DFT results

Co2PtNiSi4 (Pm), aluminum dopant on a silicon site (site 1 of 4), 12.5% Al substitution / GGA-PBEsol / electronic density of states near the Fermi level (within about 0.4 eV): 0.347 states/eV per atom
MoGeSi (Cmcm), tungsten dopant on a molybdenum site, 8.33% W substitution / GGA-PBE / electronic density of states near the Fermi level (within about 0.4 eV): 0.196 states/eV per atom
Ti6AlTlN2 (Fm-3m) / LDA (remark: doubtful) / electronic density of states near the Fermi level (within about 0.4 eV): 1.028 states/eV per atom
AlCdZr2Ni4In2 (Amm2) / LDA (remark: doubtful: the average over energy may be far from the value at the Fermi level itself, and can even change the other way) / electronic density of states near the Fermi level (within about 0.4 eV): 0.572 states/eV per atom
zeta′-Au5Sn / GGA-PBE / electronic density of states near the Fermi level (within about 0.4 eV): 0.297 states/eV per atom
NbWS2Se2 (P-6m2), neutral sulfur antisite on the selenium site, 24-atom simulation cell / GGA-PBEsol / electronic density of states near the Fermi level (within about 0.4 eV): 0.389 states/eV per atom
HfZr2Ti2N5 (I4/mmm), chlorine dopant on a nitrogen site (next to 1 Ti and 5 Zr), 20% Cl substitution / TPSS (remark: doubtful: the average over energy may be far from the value at the Fermi level itself, and can even change the other way) / electronic density of states near the Fermi level (within about 0.4 eV): 0.390 states/eV per atom
FeB-type hafnium monosilicide, neutral vacancy on the silicon sublattice, 32-atom simulation cell / GGA-PBE / electronic density of states near the Fermi level (within about 0.4 eV): 0.413 states/eV per atom
IrCuAl4 (R-3m), platinum dopant on an iridium site, substituted fraction x = 1/4 / GGA-PBE / electronic density of states near the Fermi level (within about 0.4 eV): 0.372 states/eV per atom
LuAlB4 (Cmmm) / GGA-PBEsol (remark: doubtful) / electronic density of states near the Fermi level (within about 0.4 eV): 0.121 states/eV per atom
TiNb2CN2 (P-3m1) / GGA-PBE / electronic density of states near the Fermi level (within about 0.4 eV): 0.435 states/eV per atom
HfWO4 (Pc) / GGA-PBEsol / electronic density of states near the Fermi level (within about 0.4 eV): 0.342 states/eV per atom
copper (Fm-3m), neutral vacancy, 27-atom simulation cell / GGA-PBE / electronic density of states near the Fermi level (within about 0.4 eV): 0.284 states/eV per atom
TaNbAl6 (Cmmm), biaxially strained by -0.75% in the (010) plane (tetragonal {001}) / r²SCAN+SOC / electronic density of states near the Fermi level (within about 0.4 eV): 0.137 states/eV per atom
CoNiCu2Al6 (P3m1) / LDA / electronic density of states near the Fermi level (within about 0.4 eV): 0.236 states/eV per atom
Ni4GeSi (Pmn21), aluminum dopant on a silicon site, substituted fraction x = 1/4 / AM05 / electronic density of states near the Fermi level (within about 0.4 eV): 0.446 states/eV per atom
AgIn3 (P63/mmc), cobalt dopant on a silver site, substituted fraction x = 1/6 / PW91 / electronic density of states near the Fermi level (within about 0.4 eV): 0.470 states/eV per atom
PdTeSe (P213) / r²SCAN+rVV10 / electronic density of states near the Fermi level (within about 0.4 eV): 0.534 states/eV per atom
ReSi (P213), Cd substituting for Re, 1 in 16 / r²SCAN / electronic density of states near the Fermi level (within about 0.4 eV): 0.560 states/eV per atom
RuPtNi2Si4 (Pm) / LDA / electronic density of states near the Fermi level (within about 0.4 eV): 0.322 states/eV per atom
Mo3ReS8 (Imm2) / PBE+D3(BJ) / electronic density of states near the Fermi level (within about 0.4 eV): 0.240 states/eV per atom
Ti6C5N (C2/m) / r²SCAN / electronic density of states near the Fermi level (within about 0.4 eV): 0.172 states/eV per atom
maldonite (Au2Bi) / r²SCAN (remark: doubtful) / electronic density of states near the Fermi level (within about 0.4 eV): 0.214 states/eV per atom
Zn2La (Fd-3m), neutral carbon interstitial, 24-atom simulation cell / LAK / electronic density of states near the Fermi level (within about 0.4 eV): 0.529 states/eV per atom